Calculated properties

At the RPBE//r²SCAN+rVV10 level, the ligand transfer F* + SiHCl(CH3)2 → Cl* + SiHF(CH3)2, which hands Cl to a top La atom (originally bonded to 9 F) on LaF$_{3}$(0001) slab (A = 1.33 nm² per surface cell) (remark: r2SCAN+rVV10 missed its lab check on barriers) shows an activation energy E$_{a}$, referenced to the adsorbed state of 0.80 eV, a ΔE$_{TS}$ (relative to the separated reactants) of 1.16 eV and an activation energy of the reverse reaction, measured from the adsorbed products of 0.28 eV. At the RPBE//rev-vdW-DF2 level, the loss of CH$_{3}$ from Al(N(CH$_{3}$)$_{2}$)(CH$_{3}$)* to give Al(N(CH$_{3}$)$_{2}$)* and CH$_{3}$* on the Al-terminated (110) surface of Al$_{3}$Ta shows an activation energy from the adsorbed reactant of 1.10 eV.